entrance-channel complex for gas-phase formation of Nb(SiClF₂)Cl₄ from NbCl₅ and SiF₂ by insertion, spin-zero state
functional: r2SCAN-D4//ωB97X-D3(BJ)
remark: not checked against measurements
H − H(separated reactants) at 298 K: -39.6 kJ/mol